Computed values

amorphous SiO2 with 4.1 OH/nm², band of the Si-O stretch of OH bonded to Si (mixed with the motion of the slab's own bonds; the lower in wavenumber of 2 such; 4 modes per cell) at the reacting site before the step O-H* + SiMe2(NMe2)2 → O-SiMe(NMe2)2* + CH4, cell covering 1.5 square nanometres by PBEsol (remark: not checked against measurements; one small patch, and a learned potential made the glass) => IR band intensity per simulation cell (electric field along the surface normal) 230 km/mol